Simulation summary

Crystal, Space group, Case, Functional, Conduction band minimum below the vacuum level [eV]
NbTeSeI2, C2/m, "nanosheet, 1 layer", HSEsol, 3.56
ZnSeF, C2, "(100) surface, 6.8 Å film", r2SCAN+D3(BJ)-ATM, 5.08
Cu2GaAsSe4 (100), I-42m, 14.2 Å film, N12-SX, 4.26
Sc2S3 (100), Fddd, 3.7 Å film, HSEsol, 3.82
RbBeI3, C2/m, "(001) surface, 6.0 Å film", r²SCAN, 1.24
BaRh2F12, P-1, "nanosheet, 1 layer", r²SCAN, 8.55
MgPSe3, R-3, "sheet, 3 layers", HSE06+D3, 3.54
LiBaGaP2 (100), C2/m, 10.8 Å film, HSE06, 2.47
CsGaBiH (11-20), P3m1, 6.8 Å film, PBEsol, 2.59
P2S3, Pmn21, "nanosheet, 4 layers", r²SCAN, 3.61
Rb2MgCl2Br2 (100), I4/mmm, 7.5 Å film, r²SCAN, 1.48
Na2PdH6 (111), Fm-3m, 8.3 Å film, HSE12s, 2.11
CdAt2, P-3m1, "nanosheet, 1 layer", PBEsol, 3.90
BiSO3F (010), P21/m, 14.2 Å film, LDA, 3.56
KMnF4 (010), P21/c, 11.5 Å film, PBEsol+U, 3.93
NaScS2, R-3m, "(11-20) surface, 3.7 Å film", PBEsol, 3.08